| Compound | Case | Theory | Remark | Solute-induced increase in specific grain boundary resistance [fΩ m²] | RA [fΩ m²] | Mean reflection coefficient for electrons [%] | Ballistic Landauer conductance per unit area [×10¹⁵ S/m²] |
|---|---|---|---|---|---|---|---|
| B-doped Σ5 (310)[001] symmetric tilt grain boundary in bcc Mo | interstitial dopant, areal concentration 1.27×10¹⁸ m⁻² | LAK + Landauer transport | the same calculation in r2SCAN missed its lab check on pure metals' clean boundaries; may not be converged | 0.030 | 0.733 | 46.4 | 0.6334 |
| hcp Ru (10-11)[1-210] symmetrical tilt grain boundary containing O | interstitial dopant, areal concentration 1.52×10¹⁸ m⁻² | r2SCAN + Landauer transport | this method missed its lab check on pure metals' clean boundaries; may not be converged | 0.146 | 0.431 | 41.2 | 0.9558 |
| H at the fcc Cu Σ13(431)[-111] STGB | interstitial dopant, areal concentration 3.07×10¹⁸ m⁻² | r2SCAN + Landauer transport | this method missed its lab check on pure metals' clean boundaries; the solute changed the boundary's structure; may not be converged | 0.076 | 0.218 | 20.1 | 0.9241 |
| S substituting for Al at the Σ3 (111)[1-10] symmetric tilt grain boundary in CsCl-type RuAl | 3.24 solute atoms per nm² | r2SCAN + Landauer transport | this method missed its lab check on pure metals' clean boundaries; the functionals differ widely on the added resistance; may not be converged | 0.17 | 1.67 | 69.9 | 0.4181 |
| sulfur-containing Σ = 3 (111)[1-10] symmetrical tilt (coherent twin) boundary in face-centred cubic Rh | Rh-site substitution, solute areal density 3.2 nm⁻² | LAK + Landauer transport | the same calculation in r2SCAN missed its lab check on pure metals' clean boundaries; may not be converged | 0.258 | 0.325 | 42.1 | 1.294 |
| Mn substituting for Ni at the Σ3 (112)[1-10] symmetric tilt grain boundary in CsCl-type NiAl | solute coverage 2.49 atoms/nm² | r2SCAN + Landauer transport | this method missed its lab check on pure metals' clean boundaries; what a magnetic solute adds depends strongly on the functional; may not be converged | 0.176 | 0.467 | 32.9 | 0.7034 |